[RPBE on r2SCAN geometries] interstitial B in amorphous Ta4N, relaxation started from the biggest holes in the network, averaged over sites (remark: the same calculation in r2SCAN missed its lab check; a learned potential made the glass; single hops understate the barrier to diffusion): single-hop diffusion barrier, easiest hop = 1.62 eV, transition-state solution energy for the easiest hop, relative to bulk boron = 0.45 eV
[HSE06 ΔSCF on r2SCAN+rVV10 geometries] monoclinic HfO2(001) hydroxylated to 7.6 bridged OH groups/nm², O atom (bonded to C, and to Hf of the surface) of intact adsorbed acetylacetone (enol), adsorption density 0.95 nm⁻² (remark: its lab check passed, but had no case like this; at best metastable, as a reacted form is lower): E_B(O 1s) (adsorbate-free surface E_vac = 0, calibrated to one experimental line) = 536.92 eV, O 1s chemical shift referenced to the substrate's own O 1s line = 1.61 eV
[r2SCAN+rVV10] layered hexagonal (held flat) Al0.75Sc0.25N with compensating vacancies on 2.08% of the cation sites and compensating vacancies on 2.08% of the N sites, stress-free, one quasi-random Al35Sc12N47 cell: unit-cell dimension a = 3.391 Å, lattice constant c = 4.265 Å
[r2SCAN+rVV10] β-Si3N4(0001) with 6.0 NH2/nm² and 6.0 NH/nm², band of the antisymmetric Si-N stretch of NH bonded to two Si (one mode per cell) at the reacting site before the step Mo(CO)6 → Mo(CO)5* + CO, lateral cell size 1.5 nm² (remark: not checked against measurements; less sure, as it couples to atoms that were held): IR intensity per cell from the dynamic dipole normal to the surface = 3.7 km/mol
[PBEsol on HSE06 geometries] beta-Ga2O3 [C2/m], Li-Al pair (Li_Ga–Al_Ga), charge -1, spin 1/2, on the Ga site with 4 O at a mean 1.84 Å and the Ga site with 6 O at a mean 2.00 Å, about C1 symmetry, nucleus: Ga with 4 O at 1.83 to 1.86 Å, 4.27 Å from the atom with the most spin: ⁶⁹Ga quadrupole coupling constant = 14.5 MHz, Voronoi spin population of the atom = -0.001 electrons
[HISS + transition-state theory with a kT/h prefactor] gallium dangling bond back-bonded to three nitrogen atoms near the interface of Si3N4 on polar Al0.25Ga0.75N faces, 0.6 Å into the Al0.25Ga0.75N from interface 1, the metal face, (0001), of Al0.25Ga0.75N against Si3N4, total charge 0, reaction: Ga-H → bare Ga + H on a nearby anion (remark: one path at one site in one model; a route with other bond changes is lower; the products have a lower arrangement; not checked against measurements): decadic logarithm of the ZPVE-corrected rate constant of the reverse reaction in s⁻¹ at 125 °C = 2.7, decadic logarithm of the ZPVE-corrected rate constant of the reverse reaction in s⁻¹ at 400 °C = 7.1
[PBEsol ΔSCF on r2SCAN+rVV10 geometries] hydroxylated monoclinic ZrO2(-111), with 4.5 bridging OH per nm², C atom (bonded to H and 2 N; C-N 1.33 to 1.34 Å) of intact adsorbed 1,2,4-triazole, coverage 0.75 per nm² (remark: its lab check passed, but had no case like this): E_B(C 1s) (adsorbate-free surface E_vac = 0, calibrated to one experimental line) = 291.71 eV
[transition-state theory with Eckart tunneling on ωB97M-V//ωB97X-D3(BJ)] the gas-phase oxidative addition IrCl3 + N2H4 → Ir(NH2)2Cl3 (remark: this method missed its lab check on rates; needs a change of spin, so may be far slower; overstated, as the saddle lies below the reactants; may be far slower at low pressure; strong spin-orbit coupling is left out): log10(k_∞/cm³ molecule⁻¹ s⁻¹) at 100 °C on the triplet surface = -11.1, log10(k_∞/cm³ molecule⁻¹ s⁻¹) at 200 °C on the triplet surface = -11.9, log10(k_∞/cm³ molecule⁻¹ s⁻¹) at 300 °C on the triplet surface = -12.4, log10(k_∞/cm³ molecule⁻¹ s⁻¹) at 400 °C on the triplet surface = -12.6